Computed values

Q: What does PET-MAD-S 1.6+D3(BJ) (machine-learned potential) give for Al2Ba3Ge4 (C2/m, No. 12)?
A: The lowest optical phonon frequency at Γ (imaginary shown as negative) is 50.30 1/cm.

Task: estimate the DFT (PBEsol) result for Cu2NiTi (P21/m, No. 11).
Answer: lowest optical phonon frequency at Γ (imaginary shown as negative) 107.9 1/cm

Task: estimate the DFT (PBEsol) result for ScInAl2N4 (C2/m).
Answer: lowest optical phonon frequency at Γ (imaginary shown as negative) 163.8 1/cm

Task: estimate the DFT (PBEsol) result for BiCsRbTl (Imm2, No. 44).
Answer: lowest optical phonon frequency at Γ (imaginary shown as negative) 30.84 1/cm

Task: estimate the PET-OMat-S (machine-learned potential) result for AgCo3Cu2 (P3m1, No. 156).
Answer: lowest optical phonon frequency at Γ (imaginary shown as negative) 51.66 1/cm

Q: What does DFT (PBEsol) give for Pd8AuIn2 (C2/m)?
A: The lowest optical phonon frequency at Γ (imaginary shown as negative) is 82.52 1/cm.

Task: estimate the DFT (PBEsol) result for Sn2Te5 (C2/m, No. 12).
Answer: lowest optical phonon frequency at Γ (imaginary shown as negative) 25.67 1/cm

Q: What does PET-OMat-S (machine-learned potential) give for Mo2Ta5 (C2/m, No. 12)?
A: The lowest optical phonon frequency at Γ (imaginary shown as negative) is 89.48 1/cm.

Q: What does PET-MAD-S 1.6 (machine-learned potential) give for AuO3Ra2 (Immm, No. 71)?
A: The lowest optical phonon frequency at Γ (imaginary shown as negative) is -45.09 1/cm.

Task: estimate the PET-OMAD-S+D3(BJ) (machine-learned potential) result for ISbZn (Cmcm, No. 63).
Answer: lowest optical phonon frequency at Γ (imaginary shown as negative) 29.41 1/cm

Task: estimate the DFT (PBEsol) result for HgZn2S2Te (Imm2).
Answer: lowest optical phonon frequency at Γ (imaginary shown as negative) 33.03 1/cm

Q: What does DFT-LDA give for Mg2STe4Zn3 (R3m, No. 160)?
A: The lowest optical phonon frequency at Γ (imaginary shown as negative) is 27.08 1/cm.